Task: estimate the r2SCAN+rVV10 result for a free-standing (100) film of 6 cation layers cut from polar orthorhombic (Pca21) HfO2 (polar axis c, with 1 NH3 taken up on each face per 25 Å² cell) (remark: not checked against measurements; sensitive to the arrangement of H).
Answer: mean d(cation–NH2) for NH2 bonded to 2 cations on the face with higher E_vac 2.23 Å, avg. Bader charge of 2-fold cation-coordinated NH2 on the slab face with higher E_vac -0.57 e, avg. O bond length (O CN = 2, higher-E_vac side) 2.00 Å, avg. O Bader charge (bound to 2 cations, higher-E_vac face) -1.26 e, avg. O bond length (O CN = 3, higher-E_vac side) 2.14 Å and avg. O Bader charge (bound to 3 cations, higher-E_vac face) -1.35 e

Task: estimate the r2SCAN+rVV10 result for a vacuum-separated ZrO2 (011) slab containing 8 cation planes and constructed from the non-centrosymmetric orthorhombic structure (space group Pca2_1) (polar axis [001], NH3-covered surfaces (3 NH3/38 Å² each)) (remark: not checked against measurements; it may have no barrier to the lower form; only metastable).
Answer: average M–(μ_2-NH2) bond length at the P+ surface 2.32 Å, average Bader charge q_B of NH2 bridging 2 cations on the positively polarised face -0.64 e, mean Bader charge of NH3 bound to no cations (at the polarization's positive face) 0.01 e, average bond length of NH3 coordinated to 1 cation on the positively polarized surface 2.39 Å, average Bader charge q_B of NH3 attached to 1 cation on the positively polarised face 0.05 e and avg. O bond length (O CN = 3, positive polar face) 2.12 Å